{"compound": "SmCa", "space_group": "P4/mmm, no. 123", "method": "PBEsol", "electronic DOS in a window of about ±0.2 eV centered on the Fermi energy [states/eV per atom]": 5.206, "⟨vF⟩ [10⁵ m/s]": 0.801, "spin polarisation in the vicinity of the Fermi level [%]": 82.47, "maximum atom-resolved spin moment [μB]": 5.695}